Computed values

## CGe3Si2 (space group Imm2, No. 44), +0.5% biaxial strain in the (001) plane
r²SCAN results
volume per atom: 18.0 Å^3/atom

## NaAlTe2 (space group R-3m)
MS-B86bl results
volume per atom: 27.7 Å^3/atom

## InSe2Y (space group R-3m, No. 166)
r2SCAN50 results
volume per atom: 28.7 Å^3/atom

## HgNbRh2 (space group I4/mmm, No. 139), -1% biaxial strain in the (001) plane
BEEF-vdW results
volume per atom: 16.4 Å^3/atom

## PdPtSe4 (space group C2/m, No. 12), -1.5% biaxial strain in the (100) plane
r2SCAN+D3(BJ) results
volume per atom: 20.1 Å^3/atom

## Sr8IrRu3 (space group Pm-3m)
PBEsol results
volume per atom: 30.1 Å^3/atom

## AlAs4GaMgSn (space group I-4, No. 82), at 2 GPa
PBEsol+D3(BJ) results
volume per atom: 23.7 Å^3/atom

## Be2C3 (space group Pnnm, No. 58), +3.6% uniaxial strain along [010]
PBEsol results
volume per atom: 8.2 Å^3/atom

## CdCuMgSe4Zn (space group I-4, No. 82), at 2 GPa
HSE06 results
volume per atom: 23.9 Å^3/atom

## Cd2Mg2SSe3 (space group P3m1, No. 156), +1% biaxial strain in the (11-20) plane
r²SCAN results
volume per atom: 26.9 Å^3/atom

## LuN2V (space group P63/mmc, No. 194)
r²SCAN results
volume per atom: 10.6 Å^3/atom

## PdTi3 (space group Cmcm, No. 63)
PBEsol results
volume per atom: 15.8 Å^3/atom

## Rh3Co2 (space group I4/mmm)
r²SCAN results
remark: doubtful
volume per atom: 13.0 Å^3/atom

## HfAgCuIn (space group F-43m)
PET-MAD-S 1.6 (machine-learned potential) results
volume per atom: 17.5 Å^3/atom

## Sc4SeS3Cl4 (space group Fmm2)
r2SCAN+rVV10 results
volume per atom: 23.4 Å^3/atom

## GaI2InSe2 (space group Cm, No. 8)
rVV10 results
volume per atom: 33.5 Å^3/atom

## HfAuAl (space group F-43m)
r²SCAN results
volume per atom: 20.2 Å^3/atom

## Hg3Se4Te2Zn3 (space group Cm, No. 8), at 1 GPa
r²SCAN results
volume per atom: 27.4 Å^3/atom

## HNSr (space group I4mm, No. 107)
r²SCAN results
volume per atom: 14.4 Å^3/atom

## Ge7Si (space group Cm, No. 8)
LDA results
volume per atom: 22.0 Å^3/atom

## GePb4Sn3 (space group Amm2, No. 38), -1.6% biaxial strain in the (010) plane
LDA results
volume per atom: 34.9 Å^3/atom

## Ti4N3 (space group Cmmm)
PBEsol results
volume per atom: 10.5 Å^3/atom

## VP4 (space group C2/c)
HSE06 results
volume per atom: 15.3 Å^3/atom

## diiron carbide (Fe2C) (space group I4/mcm, No. 140)
HSE06 results
remark: doubtful
volume per atom: 9.5 Å^3/atom